Zr2MnGe2 in C2/m by DFT-r2SCAN => unscreened plasma frequency 1.77 eV, rms Fermi velocity ⟨v_F²⟩^(1/2) 2.08 ×10⁵ m/s, ρλ 36.2 ×10⁻¹⁶ Ω m², lowest Drude plasma frequency 1.66 eV, maximum plasma frequency 1.89 eV, ρλ product along the best axis 31.2 ×10⁻¹⁶ Ω m²
Pr3Ir4Ge13 in Pm-3n by DFT-r2SCAN => atomic volume 18.9 A^3/atom